## VNi [Amm2]
MEAM (force field) results
ΔE relative to the CsCl-type structure: 50.35 meV/atom

## PdCu [R-3m]
AM05 results
remark: doubtful: it includes the strain energy of another functional's geometry
ΔE relative to the CsCl-type structure: 25.57 meV/atom